largely disordered AlZn on amorphous Al2O3 with 2 O/nm² between them
functional: r2SCAN with HSE06 band edges
remark: a learned potential made the glass; doubtful
Schottky barrier height for holes: 4.819 eV

Fe(110)/single-layer BiOI
functional: r2SCAN+rVV10 with HSE06 band edges
remark: this method failed a lab check: a barrier's change between two contacts, against spectra
Schottky barrier height for holes: 2.643 eV

AuZr in contact with ZrO2
functional: r2SCAN with HSE06 band edges
remark: a learned potential made the glass; doubtful
Schottky barrier height for holes: 4.194 eV

Fm-3m NbN(100) on Pnma BiF3(010)
functional: r2SCAN+rVV10 with HSE06 band edges
remark: this method failed a lab check: a barrier's change between two metals on one substrate
Schottky barrier height for holes: 5.36 eV

Al0.6B0.4O1.5/GaN interface
functional: r2SCAN with hybrid band edges
remark: a learned potential made the glass
valence band step from Al0.6B0.4O1.5 to GaN: 1.738 eV

Ga0.7Al0.3O1.5/GaN interface
functional: r2SCAN with hybrid band edges
remark: a learned potential made the glass
valence band step from Ga0.7Al0.3O1.5 to GaN: 1.213 eV

crystalline MoTaN2 on amorphous ZrO2 with 2 O/nm² between them
functional: r2SCAN with HSE06 band edges
remark: a learned potential made the glass; doubtful
Schottky barrier height for holes: 4.026 eV

largely disordered Pt3Lu in contact with Al2O3, interfacial oxygen 2 nm⁻²
functional: r2SCAN with HSE06 band edges
remark: a learned potential made the glass; doubtful
Schottky barrier height for holes: 3.637 eV